The Sc–Mn complex (ScGa–MnGa) in GaN (charge 0, spin 2, about Cs symmetry, nucleus: Ga with 4 N at 1.92 to 1.95 Å, 3.22 Å from the atom with the most spin, mean of 2 alike) was studied in DD-PBE0 on HSE06 geometries (remark: the isotropic part lacks core polarization), where its isotropic hyperfine parameter a(⁶⁹Ga) equals 16.2 MHz and its dipolar hyperfine coupling T(⁶⁹Ga) (A∥ = A_iso + 2T) equals 1.05 MHz.